Calculated properties

Compound	Space group	Method	Result	measured
Co5B2P	I4/mcm	r2SCAN+rVV10	E_f -0.27 eV per atom	-
theta-aluminum oxide	C2/m	r2SCAN meta-GGA	bulk modulus 205 GPa	Al2O3 (phase not stated): bulk modulus 250 GPa